DFT results

Sb2B3N3Te3 (P321); hybrid DFT (HSE06); theoretical least direct gap 1.23 eV; theoretical band gap with spin-orbit coupling 0.57 eV
monoclinic ErYO$_{2}$(SeO$_{4}$) (No. 9); r²SCAN+rVV10 (remark: 4f levels left out); theoretical least direct gap 3.83 eV